Crystal	Symmetry	Case	Method	Result
monoclinic NiLiP₂O₇	C2	+0.8% equibiaxial strain in (100)	DFT (r2SCAN)	distance from nickel to the furthest atom in its first coordination sphere 2.120 Å; lattice strain perpendicular to the (100) planes -0.506 %
Cu2NiSn	Cmcm	+1% biaxial strain in the (001) plane	DFT-PBE	distance from nickel to the furthest atom in its first coordination sphere 2.914 Å; lattice strain perpendicular to the (001) planes -0.912 %
MoPt2-type Ni₂V	-	-	DFT-PBE	distance from nickel to the furthest atom in its first coordination sphere 2.554 Å
monoclinic cobalt nickel silicide (CoNi₃Si₄)	Pm	+3% equibiaxial strain in (100)	DFT-PBEsol	distance from nickel to the furthest atom in its first coordination sphere 2.802 Å; lattice strain perpendicular to the (100) planes -2.651 %